First-principles data

La₄Si₃(321) slab [I4̄3d, cubic] by r²SCAN → surface energy 1.00 J/m2
MgCd₃S₄(010) slab [Pmn2₁, orthorhombic] by r²SCAN → surface energy 0.45 J/m2
skutterudite Sn₃Ir₂Se₃(011̄2) slab [R3̄, rhombohedral] by r2SCAN+rVV10 (remark: may be polar) → surface energy 1.34 J/m2
chalcopyrite CdSnP₂(102) slab by r²SCAN → surface energy 0.73 J/m2
Na₃MoCl₆(101̄1) slab [P3̄1c, trigonal] by r2SCAN+rVV10 → surface energy 0.32 J/m2
CaSc₅Pd₆(021) slab [Cmmm, orthorhombic] by r²SCAN → surface energy 1.25 J/m2
LiTi2Ir3 [P-3m1], (11-20) surface by r²SCAN → surface energy 2.53 J/m2
NaBa17Cr12S36 [C2], (310) surface by r²SCAN → surface energy 0.59 J/m2